Calculated properties

When Mo6NiSe8 (space group R-3, No. 148) is calculated with DFT (PBE), the mean atomic volume is 20.1 Å³/atom.

We ran MACE-MPA-0 (machine-learned potential) on CZr3 (space group R-3c, No. 167) and found that its incompressibility is 122 GPa.